[HSE06] MoTaAlC (space group P-6m2) (remark: doubtful: it includes the strain energy of another functional's geometry): energy of formation = -0.42 eV per atom